| Crystal | System | Functional | Remark | Result |
|---|---|---|---|---|
| α-cristobalite SiO2(101) slab terminated by 4.9 single Si–OH groups per nm² of surface | etch step (*NH)2(*O)SiF + H(g) → (*NH)2SiHF + *O• (H• breaking the Si-O back bond, from the Si side; NH in place of two of the site's O neighbours), computational cell spanning 1.63 nm² in the surface plane | HSE06-D3(BJ)//r2SCAN+rVV10 with a ωB97M-V cluster correction | not checked against measurements | adsorption energy before reaction (negative if bound) -0.01 eV; reaction energy (from the separated reactants to the product) 2.19 eV |
| a-Si3N4 surface model with 4.3 NH2 sites and 4.3 NH sites per nm² | etch step (*N)3Si(OH) + H2O(g) → (*N)2Si(OH)2 + *NH (H2O breaking the Si-N back bond), site: Si, initial bonds: O 1.65 Å, N 1.73 Å, N 1.78 Å, N 1.79 Å, bond broken: 1.79 Å, cell area: 1.16 nm² | r2SCAN+rVV10 | not checked against measurements; one patch of a glass that a learned potential made; one site of one small amorphous model; the surface is metastable, as it has a lower form | adsorption energy before reaction (negative if bound) -0.87 eV |
| Si0.5Ge0.5(100)-(2×1) surface, each dimer atom capped by one Cl | etch step (*Ge)(*Si)GeCl2 + Cl(g) → (*Si)GeCl3 + *Ge• (Cl• breaking the Ge-Ge back bond; once the site has reacted with 1 Cl2), at a site where one Ge atom starts bonded to Cl at 2.18, Cl at 2.27, Si at 2.44, Ge at 2.53 Å, 1.22 nm² cell | HSE06-D3(BJ)//r2SCAN+rVV10 | not checked against measurements; includes the strain of a crowded layer; one random arrangement of the alloy; without the halogen atom's spin-orbit coupling | adsorption energy before reaction (negative if bound) -0.33 eV; reaction energy (from the separated reactants to the product) -1.99 eV |
| hydrogen-terminated germanium (111) with one Ge-H bond per top-layer atom | etch step (*Ge)GeCl3 + H2O(g) → *GeH + GeCl3(OH)(g) (H2O breaking the last Ge-Ge back bond), computational cell spanning 1.25 nm² in the surface plane | HSE06-D3(BJ)//r2SCAN+rVV10 | not checked against measurements | adsorption energy before reaction (negative if bound) -0.24 eV; reaction energy (from the separated reactants to the separated products) 1.02 eV; reaction energy (from the separated reactants to the adsorbed products, before desorption) 0.58 eV; desorption energy of the gaseous product 0.44 eV |
| chlorinated monoclinic HfO2(-111), with 9.2 Cl per nm² | ligand transfer Cl* + CF3COOH → CF3COO* + HCl, which hands CF3COO to a top Hf atom (originally bonded to 4 O and 3 Cl), 1.31 nm² cell | HSE06-D3(BJ)//r2SCAN+rVV10 | not checked against measurements; includes the strain of a crowded layer | adsorption energy before reaction (negative if bound) -0.53 eV; reaction energy (from the separated reactants to the separated products, in the surface's lowest form found) -0.26 eV |
| clean Si(111)-2×2 adatom surface | reaction PH2C(CH3)3(g) → PH2* + C(CH3)3* (dissociative adsorption; PH2 goes to the Si rest atom and C(CH3)3 to the Si adatom) at an adatom and the nearest rest atom (bare Si and bare Si), cell cross-section 1.54 nm² parallel to the surface | rev-vdW-DF2//r2SCAN+rVV10 | not checked against measurements; the surface has already gained unpaired spins | adsorption energy before reaction (negative if bound) -0.95 eV |
| bare AlN(10-10) facet | reaction N2H4 → NHNH2* + H* (dissociative adsorption), cell cross-section 0.93 nm² parallel to the surface | r2SCAN+rVV10 | not checked against measurements | adsorption energy before reaction (negative if bound) -2.67 eV; reaction energy (from the separated reactants to the product) -3.31 eV; reaction energy (from the separated reactants to the product, at the best site found) -3.69 eV |